Simulation summary

Compound & Symmetry & Case & Method & Remark & Energy relative to the P3m1 order [meV/atom] \\
\hline
WSSe & P-6m2, hexagonal & P-6m2 site ordering, fraction of unlike pairs = 0% & LDA (VWN) & doubtful: it includes the strain energy of another functional's geometry & 2.281 \\
HfAlNbN3 & P-3m1 & P-3m1 order with 33% unlike pairs & WC & doubtful: it includes the strain energy of another functional's geometry & 16.94 \\